Calculated properties

Compound, System, Functional, Remark, Result
an isolated pair of neutral Pd and Hf atoms, "lowest electronic state found, relative to the separate atoms", scalar-relativistic CCSD(T), "not checked against measurements; lacks spin-orbit coupling, which matters here", interatomic potential at 2 Å -2.019 eV; interatomic potential at 2.2 Å -2.881 eV
"Ne–Ga pair (neutral atoms, isolated)", "lowest potential curve found, separated-atom asymptote set to zero", scalar-relativistic r²SCAN, not checked against measurements, interatomic potential at 1.6 Å 3.326 eV; interatomic potential at 1.8 Å 1.583 eV; interatomic potential at 2 Å 0.775 eV; interatomic potential at 2.2 Å 0.376 eV; interatomic potential at 2.4 Å 0.176 eV; interatomic potential at 2.6 Å 0.076 eV
"As–Re pair (neutral atoms, isolated)", "lowest potential curve found, separated-atom asymptote set to zero", scalar-relativistic Hartree-Fock, not checked against measurements, interatomic potential at 0.8 Å 500.2 eV; interatomic potential at 0.9 Å 308.6 eV
"Si–Mo pair (neutral atoms, isolated)", "lowest potential curve found, separated-atom asymptote set to zero", scalar-relativistic MP2, not checked against measurements, interatomic potential at 0.25 Å 6585.9 eV; interatomic potential at 0.3 Å 4301.5 eV; interatomic potential at 0.35 Å 2975.4 eV; interatomic potential at 0.4 Å 2145.1 eV; interatomic potential at 0.45 Å 1551.8 eV; interatomic potential at 0.5 Å 1127.7 eV
"Br–Tc pair (neutral atoms, isolated)", "lowest potential curve found, separated-atom asymptote set to zero", scalar-relativistic LDA, not checked against measurements, interatomic potential at 0.7 Å 709.8 eV; interatomic potential at 0.8 Å 440.1 eV; interatomic potential at 0.9 Å 278.7 eV; interatomic potential at 1 Å 176.5 eV; interatomic potential at 1.1 Å 111.4 eV; interatomic potential at 1.2 Å 69.60 eV
"Be–Rb pair (neutral atoms, isolated)", "lowest potential curve found, separated-atom asymptote set to zero", scalar-relativistic MP2, not checked against measurements, interatomic potential at 1.4 Å 11.10 eV; interatomic potential at 1.5 Å 8.369 eV; interatomic potential at 1.6 Å 6.548 eV; interatomic potential at 1.8 Å 4.308 eV; interatomic potential at 2 Å 2.863 eV; interatomic potential at 2.2 Å 1.876 eV
"F–Na pair (neutral atoms, isolated)", "lowest potential curve found, separated-atom asymptote set to zero", scalar-relativistic LDA, not checked against measurements, interatomic potential at 0.8 Å 56.17 eV; interatomic potential at 0.9 Å 39.05 eV; interatomic potential at 1 Å 25.23 eV; interatomic potential at 1.1 Å 14.25 eV; interatomic potential at 1.2 Å 6.524 eV; interatomic potential at 1.3 Å 1.476 eV
"B–Hf pair (neutral atoms, isolated)", "lowest potential curve found, separated-atom asymptote set to zero", scalar-relativistic r²SCAN, not checked against measurements, interatomic potential at 0.15 Å 10615.3 eV; interatomic potential at 0.2 Å 5845.0 eV; interatomic potential at 0.25 Å 3540.7 eV; interatomic potential at 0.3 Å 2303.0 eV; interatomic potential at 0.35 Å 1561.6 eV; interatomic potential at 0.4 Å 1085.2 eV